DFT results

Ga4Al2O9 (space group P-3c1) by hybrid DFT (HSE06) -> total magnetic moment per atom 0.00 μ_B/atom
Hf3SSe2 (space group P-62m) by r2SCAN+rVV10 -> total magnetic moment per atom 0.00 μ_B/atom
Cr2NbO14SbY4 (space group C2/m) by r2SCAN+U (remark: the magnetic order is undecided) -> total magnetic moment per atom 0.27 μ_B/atom
Ag6FNb7S13 (space group P63) by r2SCAN+rVV10 -> total magnetic moment per atom 0.00 μ_B/atom